crystal; symmetry; case; method; result
YAG (yttrium aluminum garnet); Ia-3d; Sb_Al, at the 16a Wyckoff position with 6 O nearest neighbours, average distance 1.92 Å; DD-RSH-CAM; "closest antimony–oxygen distance, charge state +2 1.95 Å; Sb dopant offset from the lattice site at q = +2 0.00 Å; closest antimony–oxygen distance, charge state 0 2.21 Å; Sb dopant offset from the lattice site at q = 0 0.00 Å"
ZnInGaO4; R3m; Sb on In's site; DFT (r2SCAN); "closest antimony–oxygen distance, charge state +2 2.02 Å; Sb dopant offset from the lattice site at q = +2 0.01 Å"